First-principles data

alpha-quartz SiO2 (No. 154), nearest-neighbor Sn_Si–F_O pair, charge 0, spin 1/2, about C1 symmetry, nucleus: O with 2 Si at 1.62 to 1.63 Å, 3.15 Å from the atom with the most spin
functional: HSE06
PAW-sphere p spin population of the atom: 0.014 electrons

monoclinic HfO2, point defect Y_Hf, charge +1, spin 1, about C1 symmetry, nucleus: O with 2 Hf at 2.04 to 2.25 Å and 1 Y at 2.27 Å, 2.81 Å from the atom with the most spin
functional: HSE06
remark: a lower, rearranged state exists
PAW-sphere p spin population of the atom: 0.437 electrons

beta-Si3N4, nearest-neighbor v_N–C_Si pair, charge -2, spin 1/2, on the N site with 3 Si at a mean 1.74 Å, about C1 symmetry, nucleus: N with 1 C at 1.47 Å and 2 Si at 1.74 to 1.76 Å, 1.47 Å from the atom with the most spin
functional: HSE06
PAW-sphere p spin population of the atom: 0.020 electrons

monoclinic ZnGaInO4 (No. 10), point defect P_O, Ga and Zn ordered in rows, charge +2, spin 1/2, on the O site with 2 Ga and 2 Zn at a mean 2.03 Å, about C1 symmetry, nucleus: O with 1 Ga at 1.96 Å and 3 In at 2.18 to 2.33 Å, 2.77 Å from the atom with the most spin
functional: HSE06
remark: this charge is never the stable one
PAW-sphere p spin population of the atom: 0.030 electrons

monoclinic ZrHfO4 (No. 7), point defect Cu_Hf, polar orthorhombic phase, Hf and Zr in alternate (001) planes, charge +2, spin 3/2, about C1 symmetry, nucleus: O with 1 Zr at 2.22 Å, 1 Hf at 2.25 Å and 1 O at 2.50 Å, with the most spin
functional: HSE06
remark: a lower, rearranged state exists
PAW-sphere p spin population of the atom: 0.726 electrons

α-Al2O3 (R-3c), C on Al's site next to a vacancy of Al, charge 0, spin 1, about C1 symmetry, nucleus: O with 4 Al at 1.86 to 2.04 Å, 6.26 Å from the atom with the most spin
functional: HSE06
remark: the ground state is unsure
PAW-sphere p spin population of the atom: 0.111 electrons

monoclinic Ga2O3, point defect N_O, charge 0, spin 1/2, on the O site with 3 Ga at a mean 1.87 Å, about Cs symmetry, nucleus: O with 3 Ga at 1.85 to 1.96 Å, 2.68 Å from the atom with the most spin
functional: HSE06
PAW-sphere p spin population of the atom: 0.043 electrons

sinoite (Si2N2O), point defect Sn_Si, charge -1, spin 1/2, about C1 symmetry, nucleus: O with 1 Si at 1.62 Å and 1 Sn at 2.02 Å, 2.02 Å from the atom with the most spin
functional: HSE06
remark: this charge is never the stable one
PAW-sphere p spin population of the atom: 0.145 electrons

bixbyite In2O3 (No. 206), nearest-neighbor N_O–Ge_In pair, charge +3, spin 1/2, on the In site with 6 O at a mean 2.19 Å, about C1 symmetry, nucleus: O with 1 Ge at 1.93 Å and 3 In at 2.19 to 2.28 Å, 2.87 Å from the atom with the most spin
functional: HSE06
PAW-sphere p spin population of the atom: 0.014 electrons

wurtzite GaN (P63mc), O on N's site next to interstitial F, charge +1, spin 1/2, about C1 symmetry, nucleus: N with 4 Ga at 1.93 to 1.96 Å, 2.77 Å from the atom with the most spin
functional: HSE06
remark: this charge is never the stable one
PAW-sphere p spin population of the atom: 0.052 electrons

wurtzite ZnO (No. 186), point defect Mn_Zn, charge +2, spin 3/2, about Cs symmetry, nucleus: O with 1 Mn at 1.82 Å and 3 Zn at 2.04 to 2.12 Å, 1.82 Å from the atom with the most spin, mean of 2 alike
functional: HSE06
PAW-sphere p spin population of the atom: 0.035 electrons